{"formula": "YAu2Ga2", "sg": "I4/mmm", "case": "(100) surface, 7.9 Å film", "xc": "rMS-RPBEl", "work function [eV]": 4.0}
{"formula": "Nb3Au2", "sg": "I4/mmm", "case": "V substituting for Nb (next to 2 Au and 12 Nb), 1 in 15", "xc": "r2SCAN", "lattice constant a [Å]": 3.383, "lattice constant c [Å]": 15.31, "mean distance from the doped site to its 14 nearest neighbours [Å]": 3.001, "change in volume per atom [%]": -1.007}